Computed values

We ran DFT (r2SCAN) on HfZr2TiO8 in Pm (+1% biaxial strain in the (001) plane) and found that its volume per atom is 20.0 Å³ per atom.

We ran MVS on Cd₃ZnMg₂Se₂Te₄ in C2, No. 5 and found that its effective mass of electrons is 0.20 mₑ.